| Crystal | Space group | experiment | Functional | Remark | Result |
|---|---|---|---|---|---|
| zinc telluride | F4̄3m | electronic permittivity = 7.4 | DFT (PBE) | doubtful | mean electronic relative permittivity 9.172 |
| Ga4Al2P3N3 | C222 | - | AM05 | doubtful | mean electronic relative permittivity 8.831; long-wavelength refractive index (mean over directions) 2.972 |